Simulation summary

* tetragonal Hf4PdZn3 (space group P4/mmm, no. 123): r²SCAN Hf 5d projected DOS at the Fermi level (states/eV per Hf atom) 0.75, Pd 4d projected DOS at the Fermi level (states/eV per Pd atom) 0.38, Zn 3d projected DOS at the Fermi level (states/eV per Zn atom) 0.010
* Co12Zn2P7 (space group P-6): r²SCAN bare plasma frequency ω_pl 1.66 eV, rms electron group velocity at E_F 1.80 ×10⁵ m/s, product of electrical resistivity ρ and carrier mean free path λ 37.8 ×10⁻¹⁶ Ω m², smallest intraband plasma frequency 1.48 eV, maximum plasma frequency 1.98 eV, ρλ product along the best axis 24.4 ×10⁻¹⁶ Ω m²
* orthorhombic HfRuPtCu (space group Pmmm, no. 47): r²SCAN (remark: metallic, and in good metals electrons carry most of the heat) bulk/shear modulus ratio 2.40, P-wave velocity V_P 4.72 km/s, S-wave velocity V_S 2.44 km/s, mean sound velocity v_m 2.74 km/s, Debye temp. 331 K, minimum lattice thermal conductivity κ_min 0.88 W/mK
* monoclinic SrMg2Ga2N4 (space group Cm, no. 8): r²SCAN electric field gradient V_zz at Sr -0.87 ×10²¹ V/m², electric field gradient asymmetry η at the strontium nucleus 0.81, magnitude of C_Q(Sr) 6.39 MHz, maximum strontium nuclear quadrupole resonance (NQR) frequency 1.01 MHz
* monoclinic Sr2HfVO6 (space group C2/m, no. 12): r2SCAN+U largest sphere-integrated spin magnetisation 0.78 μ_B
* monoclinic NpSb2O6 (space group C2/m, no. 12): HSE06 calculated direct band gap 2.01 eV
* Hf2Ni2Ir4B (space group I4/mmm): r²SCAN real part of the dielectric constant at a wavelength of 633 nm 17, imaginary part of the dielectric constant at a wavelength of 633 nm 28
* orthorhombic Cs2Li2RhO4 (space group Immm, no. 71): r2SCAN shifted to the HSE06 gap static refractive index n(0) 2.10, high-frequency dielectric constant ε_∞ 4.42, refractive index n (λ = 589 nm) 2.26, birefringence in the long-wavelength limit 0.295, refractive-index anisotropy at 589 nm 0.427, photon energy hν at the 1 per micron onset of direct absorption 2.65 eV